Nb10Ti [C2/m], scandium at the niobium position (site 1 of 5), substitution level 1/30; SevenNet-0 (machine-learned potential); substitution energy: 0.5 eV
Hf3N2O3 [Cm], selenium at the nitrogen position (site 1 of 4), substitution level 1/8; DFT (r2SCAN); net spin moment of the cell: 0.998 μB; largest spin moment on one atom: 0.163 μB
Ag3Pt [P-6m2]; EAM (force field); bulk modulus: 135 GPa
BaSrUNiO6 [F-43m]; PBEsol+SOC; net magnetic moment: 0.2 μB per atom
MnNiSe2 [P-3m1], (10-10) surface, 12.6 Å film; r2SCAN+rVV10 (remark: doubtful: it includes the strain energy of another functional's geometry); surface energy: 0.7 J/m²
Ga3N2P [Cmc21], (110) slab, film 10.2 angstroms in thickness; HISS; calculated smallest direct gap: 3.359 eV
Ta2Cu3Tl3S8 [P1], cadmium at the copper position (site 2 of 2), substitution level 1/6; vdW-DF-C09; net spin moment of the cell: 0.970 μB; largest spin moment on one atom: 0.204 μB
Ag3Te2 [P-421m], (001) slab, film 20.5 angstroms in thickness; DFT (r2SCAN); surface energy: 0.3 J/m²
Mn6V5Ge [Cmmm], (010) slab, film 18.1 angstroms in thickness; DFT-PBEsol (remark: doubtful); work function: 5.1 eV
Tl4HgS2 [P-1], (100) slab, film 11.6 angstroms in thickness; DFT-PBEsol; ionization potential: 4.4 eV
InY2N [Cmcm], (110) slab, film 10.3 angstroms in thickness; hybrid DFT (HSE06); density of states within about 0.2 eV of the Fermi level: 0.513 states/eV per atom
6H-Ta2Ba4O9 [P63/m], rubidium at the barium position (site 3 of 3), substitution level 1/8; SOGGA11 (remark: doubtful: it includes the strain energy of another functional's geometry); substitution energy: 4.2 eV
Sb7PS12 [Pm]; HSE06+D3(BJ) (remark: doubtful: it includes the strain energy of another functional's geometry); energy of mixing from Sb2S3 and P2S3 in the Pnma structure: 15.32 meV/atom
RhTeBr [P21/m]; r2SCAN+D3(BJ); formation energy: -0.6 eV per atom
Zn3NbTi2 [P4/mmm], (110) slab, film 4.0 angstroms in thickness; r2SCAN+D3(BJ); surface energy: 2.2 J/m²
SnTa5 [Cmmm], (010) slab, film 6.8 angstroms in thickness; MS-B86bl; work function: 4.9 eV
Al2InAs3 [Cc], lead at the aluminum position (site 1 of 2), substitution level 1/12; DFT (LDA) (remark: doubtful: it includes the strain energy of another functional's geometry); substitution energy: 1.9 eV
Cd2SSe [Pmmn], (001) slab, film 7.8 angstroms in thickness; DFT-PBEsol; density of states within about 0.2 eV of the Fermi level: 0.086 states/eV per atom
Sn2NiFeV2 [I-42d], neutral vacancy on the tin sublattice, 24-atom supercell; DFT (LDA); net spin moment of the cell: 2 μB; largest spin moment on one atom: 1.427 μB
GaRu4Y5 [P4/mmm]; WC (remark: doubtful); density of states within about 0.2 eV of the Fermi level: 0.744 states/eV per atom
Ge5Si7 [Pm], tin at the silicon position (site 3 of 7), substitution level 1/14; DFT (r2SCAN); lattice constant a: 5.576 Å; lattice constant b: 3.947 Å; lattice constant c: 11.83 Å; mean distance from the doped site to its 4 nearest neighbours: 2.567 Å; change in volume per atom: 2.495 %
NiPdCo4 [Amm2]; DFT (r2SCAN); density of states within about 0.2 eV of the Fermi level: 0.843 states/eV per atom; spin polarisation near the Fermi level: -68.78 %; largest spin moment on one atom: 1.926 μB
Al2Ti6O, (0001)-oriented slab, ~9 Å thick, indexed on the ordered crystal's axes, outermost Ti replaced by Sn; DFT (r2SCAN); density of states within about 0.2 eV of the Fermi level: 0.558 states/eV per atom
CoRu5W2 [Amm2], tantalum at the tungsten position (site 1 of 2), substitution level 1/8; DFT (LDA) (remark: doubtful: it includes the strain energy of another functional's geometry); substitution energy: -0.3 eV
Ir2TaMg [P4/mmm], (110) slab, film 4.2 angstroms in thickness; DFT (r2SCAN); mean distance to the nearest neighbour: 2.657 Å; distance between the film's outermost nuclei: 2.263 Å; shortest distance between two atoms: 2.589 Å
Cd2AgCu3Ge2Se4Te4 [P1]; hybrid DFT (HSE06); energy of mixing from Ag2CdGeSe2Te2 and Cu2CdGeSe2Te2 in the C2 structure: 3.954 meV/atom
GaNiPdMn [I-4m2], (100) slab, film 9.5 angstroms in thickness; PET-OMat-S (machine-learned potential); surface energy: 1.5 J/m²
Zr5Sb3 [P63/mcm], neutral vacancy on the zirconium sublattice (5-fold site), 32-atom supercell, Zr-rich conditions; DFT (r2SCAN); formation energy: 1.0 eV
Ti4Mn2Rh4Au2AlGa3 [Fmm2]; DFT-PBEsol; formation energy: -0.6 eV per atom
Y3ZnGa3Ge2 [P-62m]; WC; density of states within about 0.2 eV of the Fermi level: 0.357 states/eV per atom
SnAg2GeBr6 [R3], sulfur at the bromine position (site 1 of 2), substitution level 1/18; optB88-vdW (remark: doubtful: it includes the strain energy of another functional's geometry); substitution energy: 1.1 eV
Nb2HfC2 [C2/m], vanadium at the niobium position, substitution level 1/14; DFT (r2SCAN); density of states within about 0.4 eV of the Fermi level: 0.320 states/eV per atom